At the PET-OMAD-S (machine-learned potential) level, trigonal ordered In0.5Ga0.5N in P3m1, No. 156 (+3% biaxial strain parallel to (11-20), zero out-of-plane strain) shows an energy difference ΔE with respect to the unstrained lattice of 25.05 meV per atom and a ⟨σ_∥⟩ (tension positive) of 9.383 GPa. At the SevenNet-l3i5 (machine-learned potential) level, hexagonal AlMg14Sb in P-6m2, No. 187 ((10-10) biaxial strain, ε = -1.2%) shows an energy difference ΔE with respect to the unstrained lattice of 0.836 meV per atom and a ⟨σ_∥⟩ (tension positive) of -0.499 GPa. According to rigid-ion Morse (force field), wurtzite MgO in P63mc, No. 186 (+1.8% [1-100]/[0001] shear strain) has an energy difference ΔE with respect to the unstrained lattice of 0.497 meV per atom and a shear stress τ of 0.733 GPa. At the non-SCC DFTB (tight binding) level, α-quartz SiO2 in P3221 (-3% biaxial strain in the (0001) plane) shows an energy difference ΔE with respect to the unstrained lattice of 5.683 meV per atom and a ⟨σ_∥⟩ (tension positive) of -2.629 GPa. According to MACE-MPA-0 (machine-learned potential), a two-dimensional crystal of ReMoS3Se (under an in-plane biaxial strain of +1%) has an energy difference ΔE with respect to the unstrained lattice of 3.640 meV per atom and a mean in-plane 2D stress (positive = tensile) of 1.879 N/m. At the PET-MAD-S 1.6 (machine-learned potential) level, GeSi7 in P-43m (-3.6% biaxial strain in the (001) plane) shows an energy difference ΔE with respect to the unstrained lattice of 25.45 meV per atom and a ⟨σ_∥⟩ (tension positive) of -5.817 GPa. At the PET-OMat-S (machine-learned potential) level, monoclinic CrWB8 in C2/m, No. 12 ((010) biaxial strain, ε = +0.8%) shows an energy difference ΔE with respect to the unstrained lattice of 2.372 meV per atom and a ⟨σ_∥⟩ (tension positive) of 5.693 GPa. According to PET-MAD-S 1.6 (machine-learned potential), K3AgCr2O8 in P-3m1 (+1.12% shear strain between [0001] and [1-100]) has an energy difference ΔE with respect to the unstrained lattice of 0.081 meV per atom and a shear stress τ of 0.138 GPa. According to PET-MAD-S 1.6+D3(BJ) (machine-learned potential), Ga2AlN3 in P3m1 (-1.2% uniaxial strain along [11-20]) has an energy difference ΔE with respect to the unstrained lattice of 1.578 meV per atom and a uniaxial stress σ (positive in tension) of -3.849 GPa. According to r²SCAN+rVV10, rhombohedral In2S3 in R-3m, No. 166 ((0001) biaxial strain, ε = -1.5%) has an energy difference ΔE with respect to the unstrained lattice of 5.102 meV per atom and a ⟨σ_∥⟩ (tension positive) of -2.417 GPa. At the GGA-PBE level, rhombohedral ordered Na0.5Li0.5NbO3 in R3, No. 146 ((0001) biaxial strain, ε = +1.6%) shows an energy difference ΔE with respect to the unstrained lattice of 5.047 meV per atom and a ⟨σ_∥⟩ (tension positive) of 4.327 GPa. At the SevenNet-l3i5 (machine-learned potential) level, orthorhombic SnTiPb2O6 in Pmm2, No. 25 (+3.6% [010]/[001] shear strain) shows an energy difference ΔE with respect to the unstrained lattice of 2.455 meV per atom and a shear stress τ of 1.736 GPa. At the PET-OMat-S+D3(BJ) (machine-learned potential) level, orthorhombic ordered Sn0.5Si0.25Ge0.25O2 in Pmmm, No. 47 (+1% biaxial strain parallel to (001), zero out-of-plane strain) shows an energy difference ΔE with respect to the unstrained lattice of 3.846 meV per atom and a ⟨σ_∥⟩ (tension positive) of 5.627 GPa. At the MEAM (force field) level, CoAl3 in Pm-3m (-3% uniaxial strain along [111]) shows an energy difference ΔE with respect to the unstrained lattice of 6.784 meV per atom and a uniaxial stress σ (positive in tension) of -5.179 GPa. According to MACE-MPA-0 (machine-learned potential), trigonal ordered Cd0.25Hg0.25Zn0.5Se in P3m1, No. 156 ((11-20) biaxial strain, ε = +1%) has an energy difference ΔE with respect to the unstrained lattice of 1.333 meV per atom and a ⟨σ_∥⟩ (tension positive) of 0.793 GPa. According to MACE-MPA-0 (machine-learned potential), orthorhombic ordered Ge0.5Si0.5O2 in Cmmm, No. 65 (uniaxial [001] strain of +2.4%, laterally clamped) has an energy difference ΔE with respect to the unstrained lattice of 8.884 meV per atom and a uniaxial stress σ (positive in tension) of 12.91 GPa. According to rigid-ion Morse (force field), rhombohedral ordered ZnSn0.5Ge0.5O3 in R3, No. 146 ((0001) biaxial strain, ε = -0.8%) has an energy difference ΔE with respect to the unstrained lattice of 1.664 meV per atom and a ⟨σ_∥⟩ (tension positive) of -3.279 GPa. According to GFN1-xTB (tight binding), TiN ((001) biaxial strain, ε = -1.5%) has an energy difference ΔE with respect to the unstrained lattice of 4.479 meV per atom and a ⟨σ_∥⟩ (tension positive) of -6.147 GPa. According to PBE+D3, cubic LaAlO3 in Pm-3m (-1% uniaxial strain along [001]) has an energy difference ΔE with respect to the unstrained lattice of 1.006 meV per atom and a uniaxial stress σ (positive in tension) of -3.018 GPa. At the CHGNet 0.3.0 (machine-learned potential) level, trigonal BaSb2O6 in P-31m, No. 162 ((0001) biaxial strain, ε = +1.2%) shows an energy difference ΔE with respect to the unstrained lattice of 2.179 meV per atom and a ⟨σ_∥⟩ (tension positive) of 1.820 GPa. At the GGA-PBEsol level, tetragonal ZrSi3O8 in P-4m2, No. 115 ((001) biaxial strain, ε = -3%) shows an energy difference ΔE with respect to the unstrained lattice of 11.51 meV per atom and a ⟨σ_∥⟩ (tension positive) of -3.004 GPa. At the PET-OMAD-S+D3(BJ) (machine-learned potential) level, Li3OCl in Pm-3m (+0.75% biaxial strain in the (111) plane) shows an energy difference ΔE with respect to the unstrained lattice of 0.518 meV per atom and a ⟨σ_∥⟩ (tension positive) of 1.063 GPa. At the MACE-MPA-0 (machine-learned potential) level, trigonal GaIn2Sb3 in P3m1, No. 156 ((0001) biaxial strain, ε = +1%) shows an energy difference ΔE with respect to the unstrained lattice of 1.844 meV per atom and a ⟨σ_∥⟩ (tension positive) of 0.861 GPa. According to revPBE, zinc-blende Si0.5Ge0.5 (+2.25% [110]/[001] shear strain) has an energy difference ΔE with respect to the unstrained lattice of 2.350 meV per atom and a shear stress τ of 1.505 GPa. According to EAM (force field), orthorhombic NiPdPtFe in Pmm2, No. 25 ((001) biaxial strain, ε = +2.4%) has an energy difference ΔE with respect to the unstrained lattice of 5.737 meV per atom and a ⟨σ_∥⟩ (tension positive) of 2.672 GPa. According to GGA-PBEsol, rhombohedral ordered In0.5Al0.5Sb in R3m, No. 160 (+1.5% biaxial strain parallel to (0001), zero out-of-plane strain) has an energy difference ΔE with respect to the unstrained lattice of 4.999 meV per atom and a ⟨σ_∥⟩ (tension positive) of 1.625 GPa. According to MEAM (force field), rhombohedral Ni4Ti3 in R-3, No. 148 (+3.38% [11-20]/[1-100] shear strain) has an energy difference ΔE with respect to the unstrained lattice of 2.326 meV per atom and a shear stress τ of 1.776 GPa. According to PBE+D3(BJ), orthorhombic ordered W0.75Mo0.25Se2 in Imm2, No. 44 ((010) biaxial strain, ε = -2.25%) has an energy difference ΔE with respect to the unstrained lattice of 15.38 meV per atom and a ⟨σ_∥⟩ (tension positive) of -5.647 GPa. At the GGA-PBEsol level, AgInBi in Imm2 (-1% uniaxial strain along [010]) (remark: doubtful) shows an energy difference ΔE with respect to the unstrained lattice of 0.345 meV per atom. At the GGA-PBE level, monoclinic ordered Sn0.5Si0.5O2 in P21, No. 4 (+0.75% uniaxial deformation along [001]) shows an energy difference ΔE with respect to the unstrained lattice of 0.119 meV per atom and a uniaxial stress σ (positive in tension) of 0.220 GPa. At the SevenNet-0 (machine-learned potential) level, WMoN2 in Pmm2 (-2% biaxial strain in the (010) plane) shows an energy difference ΔE with respect to the unstrained lattice of 16.24 meV per atom and a ⟨σ_∥⟩ (tension positive) of -13.29 GPa. According to SevenNet-l3i5 (machine-learned potential), monoclinic Pt2CoRh in C2/m, No. 12 (+1% uniaxial deformation along [001]) has an energy difference ΔE with respect to the unstrained lattice of 0.841 meV per atom and a uniaxial stress σ (positive in tension) of 1.869 GPa.